| formula | system | functional | remark | result |
|---|---|---|---|---|
| oxygen vacancy near the a-SiO2/a-InGaZnO4 interface (model 2) | layer: amorphous InGaZnO4, distance from interface 2: 6.4 Å, bonded atoms: 2 Ga + 1 In + 1 Zn | r2SCAN | one site in one model; one charge is only metastable; the glass itself may hold the carrier; includes a wider rearrangement of the stack; not converged with the cell's size; a lower structure may be missing; the same calculation in HSE06 missed its lab check | +2/0 trap level above the valence band edge of amorphous InGaZnO4 2.37 eV |
| near-interfacial V_O defect with one N atom added, a-Al2O3 on a-InGaZnO4 | within non-crystalline InGaZnO4, 1.6 Å from interface no. 2 | r2SCAN | one site in one model; a metastable level in HSE06; the glass itself may hold the carrier; includes a wider rearrangement of the stack; the same calculation in HSE06 missed its lab check | +2/+1 trap level above the valence band edge of amorphous InGaZnO4 0.66 eV |